Simulation summary

Crystal; Space group; Functional; E_form [eV atom⁻¹]
PbMg(CO₃)₂; R-3; rev-vdW-DF2; -1.83
CsRbSn2O3; R-3m; HSE06 hybrid DFT; -1.40
Re2Al; I4/mmm; r2SCAN meta-GGA; -0.30
KLiO; P6₃/mmc; r²SCAN+rVV10; -1.53
Nb₆PdSn; Pm-3; DFT-LDA; -0.15
Cd₂ScSbO₆; R3; HSE06 hybrid DFT; -1.91
KLuTe₂; R-3m; r²SCAN+rVV10; -1.57
Ni₃Zn₅; Cmmm; r2SCAN meta-GGA; -0.20
RbW₂SbO₈; Cc; r²SCAN+rVV10; -2.19
Na₂LiCoF₆; P-31m; r²SCAN+U; -2.66
Ba3SnS4; R3m; r²SCAN+rVV10; -1.98
RbN4Cl; P-4m2; r²SCAN+rVV10; -0.73